Crystal  Symmetry  Case  Method  Remark  Result
Zr2CoAl8  P4/mmm  -  DFT (r2SCAN)  -  a 4.092 Å; c-axis lattice parameter 10.74 Å; mass density 4.221 g/cm3; nearest-neighbor distance averaged over all atoms 2.670 Å
orthorhombic IrVO4  Cmmm  -  DFT-PBEsol  without LO-TO splitting  highest Γ-point phonon frequency 711 cm-1
monoclinic AgFrF5  C2/m  -  SOGGA11  doubtful: it relaxed to a cell whose proportions differ from the given one's by over 8%  E_f -1.5 eV/atom
CaAuSb  P63mc  +2.4% uniaxial strain along [1-100]  revTPSS  -  mean density of states in a window of roughly ±0.2 eV centred on E_F 0.078 states/eV per atom